Calculated properties

When the gas-phase ion-pair formation e⁻ + SiH2Cl → SiHCl⁺ + H⁻ + e⁻ is calculated with ωB97M-V//ωB97X-D3(BJ) (remark: not checked against measurements), the thermochemical threshold energy at 0 K is 10.74 eV.
When the gas-phase ion-pair formation e⁻ + CuMe2 → CuMe⁺ + CH3⁻ + e⁻ is calculated with r2SCAN-D4//ωB97X-D3(BJ) (remark: not checked against measurements), the thermochemical threshold energy at 0 K is 10.17 eV.